First-principles data

crystal & space group & method & result \\
\hline
MnAuCoGe & F$\bar{4}$3m & r²SCAN & net magnetic moment 1.6 μB/atom \\
carbon disulphide & P4$_{2}$/mnm & PET-OMat-S+D3(BJ) (machine-learned potential) & volume 27 Å³/atom \\